Simulation summary

DFT (r2SCAN) run on added W atom in a-Ru50Zr50, relaxed from the largest voids, site-averaged (remark: not checked against measurements; a learned potential made the glass; other atoms move most in some hops) finished: saddle-point energy of the lowest-barrier hop relative to bulk W = 2.31 eV
DFT (r2SCAN) run on an extra Pt atom in amorphous Pd78Cu6Si16, relaxed from the largest voids, mean over sites (remark: not checked against measurements; a learned potential made the glass; other atoms move most in some hops) finished: saddle-point energy of the lowest-barrier hop relative to bulk Pt = 1.13 eV
DFT (r2SCAN) run on added Rh atom in a-Ru80P20, relaxed from the largest voids, site-averaged (remark: not checked against measurements; a learned potential made the glass; some hops don't start from their lowest state; other atoms move most in some hops; some hops end in hardly any well) finished: saddle-point energy of the lowest-barrier hop relative to bulk Rh = 1.57 eV